Computed values

PBEsol predicts that monoclinic Hf2NbVO8F2 (Cm) has a volume of 16.7 Å³ per atom.
PET-MAD-S 1.6 (machine-learned potential) predicts that orthorhombic TiNbRh6Ga4 (Cmmm) has a volume of 14.1 Å³ per atom.